Computed values

Zn3MnS4 in P3m1 by r²SCAN+rVV10 → K_0 76 GPa
CaCdSn2As4 in I-4 by r²SCAN+rVV10 → K_0 50 GPa
ThCoC2 in Amm2 by DFT-r2SCAN → K_0 196 GPa
Zr4RuPd in P4/mmm by DFT-r2SCAN → K_0 136 GPa
Tl2DyCl5 in Pnma by r²SCAN+rVV10 → K_0 28 GPa
Ag8Sn3 in C2/m by DFT-r2SCAN → K_0 85 GPa
barium chromate(V) in R-3m by DFT-r2SCAN → K_0 79 GPa
Pd2CuCd in P4/mmm by DFT-r2SCAN → K_0 148 GPa